Calculated properties

| Formula | System | Theory | Greatest force pulling the SiH3 back [eV/Å] | Rise of the SiH3 at the greatest force [Å] | Angle of its flight from the normal (as the SiH3 comes clear) [degrees] | Kinetic energy of its lateral motion (as the SiH3 comes clear) [eV] | Kinetic energy of its rotation and vibration (as the SiH3 comes clear) [eV] | Kinetic energy of the slab (as the SiH3 comes clear) [eV] |
|---|---|---|---|---|---|---|---|---|
| Si(110):H (one H per top Si atom) plus 6.4 nm⁻² of extra H | recoil ejection of SiH3 from the surface, 1.25 nm² cell, 0 K, one simulation of a 5.11 eV kick along the outward normal to the whole SiH3 unit, which is anchored by 1 Si-Si bond and whose Si sits 1.36 Å below the top atom | r2SCAN molecular dynamics | 2.01 | 1.04 | 37 | 0.31 | 0.00 | 0.36 |